Simulation summary

We ran DD-PBE0 on r2SCAN geometries on an extra Ge atom in amorphous SiOCN with 11% H (charge 0, mean over cells) (remark: not checked against measurements; the glass is a bond-switching model; a lower path may be missing) and found that its barrier to migrate 10 Å from its lowest site is 2.87 eV. We ran r2SCAN+rVV10 on r2SCAN geometries on an extra Zn atom in amorphous SiBCN with 8% H (charge 0, mean over cells) (remark: not checked against measurements; the glass is a bond-switching model; the guest binds to a flaw of the glass in some cells) and found that its barrier to migrate 10 Å from its lowest site is 3.27 eV. When an excess Co atom in non-crystalline Y2Si2O7 (charge state q = 0, arithmetic mean over cells) is calculated with PBEsol on r2SCAN geometries (remark: not checked against measurements; a learned potential made the glass), the barrier to migrate 10 Å from its lowest site is 1.59 eV. When a single Co impurity atom in glassy SiO2 with 1 OH group to 6 Si (charge state q = 0, arithmetic mean over cells) is calculated with DFT-r2SCAN (remark: not checked against measurements; the glass is a bond-switching model; a saddle is unconfirmed; a lower path may be missing), the barrier to migrate 10 Å from its lowest site is 2.20 eV. When an excess Rb atom dissolved in porous OSG (SiCOH) at two methyl groups per three Si (charge state q = +1, arithmetic mean over cells) is calculated with PBEsol on r2SCAN geometries (remark: not checked against measurements; the glass is a bond-switching model), the barrier to migrate 10 Å from its lowest site is 0.56 eV. We ran HSE06 on r2SCAN geometries on an extra Ru atom in amorphous Nb2O5 (charge +3, mean over cells) (remark: not checked against measurements; a learned potential made the glass; a lower path may be missing) and found that its barrier to migrate 10 Å from its lowest site is 2.02 eV. We ran DD-PBE0 on r2SCAN geometries on an excess Ir atom in non-crystalline ZrO2 (charge state q = +1, arithmetic mean over cells) (remark: not checked against measurements; a learned potential made the glass; a saddle is unconfirmed) and found that its barrier to migrate 10 Å from its lowest site is 3.30 eV. We ran r2SCAN+rVV10 on r2SCAN geometries on an excess Mo atom in non-crystalline Sc2O3 (charge state q = +4, arithmetic mean over cells) (remark: not checked against measurements; a learned potential made the glass; a lower path may be missing) and found that its barrier to migrate 10 Å from its lowest site is 5.61 eV. When an interstitial Rh atom in amorphous SiOC with 9% C and no H (charge state q = +1, arithmetic mean over cells) is calculated with PBEsol on r2SCAN geometries (remark: not checked against measurements; the glass is a bond-switching model; an electronic state is unsure), the barrier to migrate 10 Å from its lowest site is 1.98 eV. We ran PBEsol on r2SCAN geometries on an excess Ni atom in non-crystalline Y2O3 (charge state q = +1, arithmetic mean over cells) (remark: not checked against measurements; a learned potential made the glass; a lower path may be missing) and found that its barrier to migrate 10 Å from its lowest site is 2.24 eV. When an excess Rh atom in non-crystalline Y2Si2O7 (charge state q = 0, arithmetic mean over cells) is calculated with DD-PBE0 on r2SCAN geometries (remark: not checked against measurements; a learned potential made the glass; a lower path may be missing), the barrier to migrate 10 Å from its lowest site is 1.46 eV. We ran r2SCAN+rVV10 on r2SCAN geometries on an excess Sn atom in non-crystalline InGaZnO4 (charge state q = +4, arithmetic mean over cells) (remark: not checked against measurements; a learned potential made the glass; a lower path may be missing) and found that its barrier to migrate 10 Å from its lowest site is 3.23 eV. When an extra La atom in amorphous MgAl2O4 (charge +3, mean over cells) is calculated with r2SCAN+rVV10 on r2SCAN geometries (remark: not checked against measurements; a learned potential made the glass; a lower path may be missing), the barrier to migrate 10 Å from its lowest site is 4.40 eV. When a-SiOₓ with x = 1.75 and one extra In atom (charge state q = +1, arithmetic mean over cells) is calculated with DD-PBE0 on r2SCAN geometries (remark: not checked against measurements; the glass is a bond-switching model), the barrier to migrate 10 Å from its lowest site is 1.07 eV. We ran r2SCAN+rVV10 on r2SCAN geometries on an excess Zr atom in non-crystalline HfO2 (charge state q = +4, arithmetic mean over cells) (remark: not checked against measurements; a learned potential made the glass; a saddle is unconfirmed; a lower path may be missing) and found that its barrier to migrate 10 Å from its lowest site is 5.91 eV. When an extra W atom in hydrogenated amorphous silicon carbide (SiC:H) with 42% H (charge 0, mean over cells) is calculated with DD-PBE0 on r2SCAN geometries (remark: not checked against measurements; the glass is a bond-switching model; a lower path may be missing; an electronic state is unsure; a saddle is unconfirmed), the barrier to migrate 10 Å from its lowest site is 7.74 eV.